{"formula": "protolytic elimination of HI from SiH2I2 + N2H4 to form SiH2INHNH2 in the gas phase", "xc": "CCSD(T)//ωB97X-D3(BJ)", "remark": "the same calculation in ωB97M-V missed its lab check on activation energies; the saddle lies below the separated products; its basis overbinds saddles with such heavy atoms, so the barrier is probably too low", "activation enthalpy at 298 K (from separated reactants, singlet path) [kJ/mol]": 6.2}
{"formula": "gas-phase reaction SiH3(NsBu2) + H2O → SiH3(OH) + HNsBu2", "xc": "r2SCAN-D4//PBE0-D3(BJ)", "remark": "not checked against measurements; the barrier from the reactants' complex may be much higher", "activation enthalpy at 298 K (one step, from separated reactants) [kJ/mol]": 56.2}
{"formula": "the gas-phase reaction MgH2 + H2O → MgH(OH) + H2", "xc": "PBE0-D3(BJ)", "remark": "not checked against measurements; the reactants first form a complex; the barrier from the reactants' complex may be much higher", "activation enthalpy at 298 K (one step, from separated reactants) [kJ/mol]": -45.9, "activation entropy at 298 K and 1 bar (one step, from separated reactants) [J/(mol K)]": -110}
{"formula": "addition VOCl3(g) + HCl(g) → V(OH)Cl4(g)", "xc": "r2SCAN-D4//ωB97X-D3(BJ)", "remark": "not checked against measurements", "activation enthalpy at 298 K (from separated reactants, singlet path) [kJ/mol]": 82.3}
{"formula": "gas-phase oxidative addition Pt(acac)2 + Si2H6 → Pt(SiH3)2(acac)2", "case": "acac: acetylacetonate", "xc": "PW6B95-D3(BJ)//ωB97X-D3(BJ)", "remark": "the same calculation in ωB97M-V missed its lab check on activation energies", "activation enthalpy at 298 K (from separated reactants, singlet path) [kJ/mol]": 101.6}
{"formula": "gas-phase reaction Sc(tBu)3 → ScH(tBu)2 + Me2C=CH2", "xc": "ωB97M(2)//PBE0-D3(BJ)", "remark": "not checked against measurements; the saddle lies below the separated products", "activation enthalpy at 298 K (one step) [kJ/mol]": 71.7}
{"formula": "gas-phase reaction HfCp2Cl2 + H2O → HfCp2Cl(OH) + HCl", "xc": "PBE0-D3(BJ)", "remark": "not checked against measurements; the saddle lies below the separated products; the barrier from the reactants' complex may be much higher", "activation enthalpy at 298 K (one step, from separated reactants) [kJ/mol]": 24.1, "activation entropy at 298 K and 1 bar (one step, from separated reactants) [J/(mol K)]": -158}
{"formula": "gas-phase reaction TiCp(OMe)3 + H2 → TiH(OMe)3 + CpH", "xc": "r2SCAN-D4//PBE0-D3(BJ)", "remark": "not checked against measurements", "activation enthalpy at 298 K (one step, from separated reactants) [kJ/mol]": 184.2}
{"formula": "gas-phase reaction HF + Si(OCH3)(OSiH3)3 → CH3OH + SiF(OSiH3)3", "case": "second reactant: a molecular model of a methoxy group; surface modeled: silica", "xc": "PBE0-D3(BJ)//ωB97X-D3(BJ)", "remark": "not checked against measurements", "activation enthalpy at 298 K (from separated reactants, singlet path) [kJ/mol]": 48.1}
{"formula": "the gas-phase oxidative addition Pt(CH3)2 + CH3OH → PtH(CH3O)(CH3)2", "xc": "r2SCAN-D4//ωB97X-D3(BJ)", "remark": "the same calculation in ωB97M-V missed its lab check on activation energies", "activation enthalpy at 298 K (from separated reactants, singlet path) [kJ/mol]": 40.9}
{"formula": "gas-phase reaction Hf(CH3O)3Cp + SiH3OH → Hf(OSiH3)(CH3O)2Cp + CH3OH", "case": "second reactant: a molecular model of a lone silanol, in its smallest model; surface modeled: silica", "xc": "PW6B95-D3(BJ)//ωB97X-D3(BJ)", "remark": "not checked against measurements", "activation enthalpy at 298 K (from separated reactants, singlet path) [kJ/mol]": -23.6}
{"formula": "gas-phase reaction Si(NMe2)3(NiPr2) → Si(NHiPr)(NMe2)3 + propene", "xc": "r2SCAN-D4//PBE0-D3(BJ)", "remark": "not checked against measurements", "activation enthalpy at 298 K (one step) [kJ/mol]": 280.3}
{"formula": "gas-phase reaction Hhfac → CF3CCC(CF3)O + H2O", "case": "Hhfac: hexafluoroacetylacetone (enol), hfac: hexafluoroacetylacetonate", "xc": "ωB97M-V//PBE0-D3(BJ) in PySCF", "remark": "this method missed its lab check on main-group barriers", "activation enthalpy at 298 K (one step) [kJ/mol]": 348.0}
{"formula": "gas-phase reaction CH3CH2OH + Si(OH)(OSiH3)3 → H2O + Si(OSiH3)3(OCH2CH3)", "case": "second reactant: a molecular model of a lone silanol; surface modeled: silica", "xc": "r2SCAN-D4//ωB97X-D3(BJ)", "remark": "not checked against measurements", "activation enthalpy at 298 K (from separated reactants, singlet path) [kJ/mol]": 61.8}
{"formula": "gas-phase protolysis Rh(CH2CHCHCH2)Cp + HCOOH → Rh(CH2CHCHCH2)(HCOO) + CpH", "xc": "r2SCAN-D4//ωB97X-D3(BJ)", "remark": "the same calculation in ωB97M-V missed its lab check on activation energies; the saddle lies below the separated products", "activation enthalpy at 298 K (from separated reactants, singlet path) [kJ/mol]": 83.6}
{"formula": "gas-phase reaction Al(N(CH3)2)2Br → AlH(N(CH3)2)Br + CH3NCH2", "xc": "r2SCAN+rVV10//PBE0-D3(BJ)", "remark": "the same calculation in ωB97M-V missed its lab check on main-group barriers; the saddle lies below the separated products", "activation enthalpy at 298 K (one step) [kJ/mol]": 158.6}
{"formula": "gas-phase reaction BMe2(NHEt) → BHMe2 + HN=CHMe", "xc": "r2SCAN-D4//PBE0-D3(BJ)", "remark": "not checked against measurements; the saddle lies below the separated products", "activation enthalpy at 298 K (one step) [kJ/mol]": 217.8}
{"formula": "gas-phase protolysis CoCp(CO)2 + HI → CoI(CO)2 + CpH", "xc": "PW6B95-D3(BJ)//ωB97X-D3(BJ)", "remark": "the same calculation in ωB97M-V missed its lab check on activation energies", "activation enthalpy at 298 K (from separated reactants, singlet path) [kJ/mol]": 84.6}
{"formula": "gas-phase reaction Sn(OEt)4 + HF → SnF(OEt)3 + EtOH", "xc": "ωB97M-V//PBE0-D3(BJ)", "remark": "not checked against measurements; the saddle lies below the separated products; the reactants first form a complex; the barrier from the reactants' complex may be much higher", "activation enthalpy at 298 K (one step, from separated reactants) [kJ/mol]": -35.9, "Gibbs energy of activation at 298 K and 1 bar (one step, from separated reactants) [kJ/mol]": 9, "Gibbs energy of activation at 500 K and 1 bar (one step, from separated reactants) [kJ/mol]": 39, "Gibbs energy of activation at 700 K and 1 bar (one step, from separated reactants) [kJ/mol]": 69}
{"formula": "gas-phase reaction InH2(NH2) → InH + NH3", "xc": "ωB97M-V//PBE0-D3(BJ)", "remark": "not checked against measurements", "activation enthalpy at 298 K (one step) [kJ/mol]": 219.1, "Gibbs energy of activation at 298 K and 1 bar (one step) [kJ/mol]": 218, "Gibbs energy of activation at 500 K and 1 bar (one step) [kJ/mol]": 218, "Gibbs energy of activation at 700 K and 1 bar (one step) [kJ/mol]": 218}
{"formula": "protolytic elimination of H2 from SiH(CH3)3 + HCOOH to form Si(CH3)3(OCHO) in the gas phase", "xc": "CCSD(T)//ωB97X-D3(BJ)", "remark": "the same calculation in ωB97M-V missed its lab check on activation energies", "activation enthalpy at 298 K (from separated reactants, singlet path) [kJ/mol]": 120.2}
{"formula": "gas-phase reaction Pt(CH3)2(CO)2 → Pt(CO)2 + C2H6", "xc": "r2SCAN+rVV10//PBE0-D3(BJ)", "remark": "the same calculation in ωB97M-V missed its lab check on main-group barriers", "activation enthalpy at 298 K (one step) [kJ/mol]": 184.1}
{"formula": "the gas-phase reaction CoCp(CO) + Si(CH3)(OSiH3)3 → Co(Si(OSiH3)3)(CH3)Cp(CO)", "case": "second reactant: a molecular model of a methyl; surface modeled: a low-k organosilicate", "xc": "r2SCAN-D4//ωB97X-D3(BJ)", "remark": "not checked against measurements; another of the model's groups binds in the highest saddle, which may lie too low", "activation enthalpy at 298 K (from separated reactants, singlet path) [kJ/mol]": 20.1}
{"formula": "the gas-phase reaction Ge(NEtMe)4 + NH3 → Ge(NH2)(NEtMe)3 + HNEtMe", "xc": "PBE0-D3(BJ)", "remark": "not checked against measurements; the barrier from the reactants' complex may be much higher", "activation enthalpy at 298 K (one step, from separated reactants) [kJ/mol]": 123.5, "activation entropy at 298 K and 1 bar (one step, from separated reactants) [J/(mol K)]": -152}
{"formula": "the gas-phase ligand exchange GeH4 + SiH2Cl2 → GeH3Cl + SiH3Cl", "xc": "PBE0-D3(BJ)//ωB97X-D3(BJ)", "remark": "not checked against measurements", "activation enthalpy at 298 K (from separated reactants, singlet path) [kJ/mol]": 170.9}
{"formula": "exchange reaction BCl3(g) + SiH4(g) → BHCl2(g) + SiH3Cl(g)", "xc": "CCSD(T)//ωB97X-D3(BJ)", "remark": "not checked against measurements", "activation enthalpy at 298 K (from separated reactants, singlet path) [kJ/mol]": 104.1}
{"formula": "the gas-phase reaction GaH2(OtBu) → GaH2(OH) + Me2C=CH2", "xc": "PBE0-D3(BJ)", "remark": "not checked against measurements", "activation enthalpy at 298 K (one step) [kJ/mol]": 239.0, "activation entropy at 298 K and 1 bar (one step) [J/(mol K)]": 15}
{"formula": "gas-phase reaction TiCl3(NEtMe) → TiCl3(NHMe) + C2H4", "xc": "CCSD(T)//PBE0-D3(BJ)", "remark": "not checked against measurements", "activation enthalpy at 298 K (one step) [kJ/mol]": 295.5}
{"formula": "gas-phase reaction SiH3OCH(CH2N(CH3)2)(CH3) → SiHOCH(CH2N(CH3)2)(CH3) + H2", "xc": "ωB97M-V//PBE0-D3(BJ)", "remark": "this method missed its lab check on main-group barriers", "activation enthalpy at 298 K (one step) [kJ/mol]": 256.4}
{"formula": "gas-phase reaction Sr(dmap)2 + H2O → Sr(OH)(dmap) + Hdmap", "case": "dmap: 1-dimethylamino-2-propoxo", "xc": "ωB97M(2)//PBE0-D3(BJ)", "remark": "not checked against measurements; the saddle lies below the separated products; the reactants first form a complex; the barrier from the reactants' complex may be much higher", "activation enthalpy at 298 K (one step, from separated reactants) [kJ/mol]": -92.2}
{"formula": "gas-phase reaction Al(CH3)3 + cyclo[CH2SiH2CH2SiH2] → Al(CH2SiH2CH2SiH2CH3)(CH3)2", "case": "second reactant: a molecular model of a carbosilane ring of two Si; surface modeled: a low-k organosilicate", "xc": "ωB97M-V//ωB97X-D3(BJ)", "remark": "not checked against measurements", "activation enthalpy at 298 K (from separated reactants, singlet path) [kJ/mol]": 88.3}
{"formula": "gas-phase reaction Al(CH3CH(CH3)O)(C2H5)2 → AlH(CH3CH(CH3)O)(C2H5) + C2H4", "xc": "r2SCAN-D4//PBE0-D3(BJ)", "remark": "the same calculation in ωB97M-V missed its lab check on main-group barriers", "activation enthalpy at 298 K (one step) [kJ/mol]": 131.6}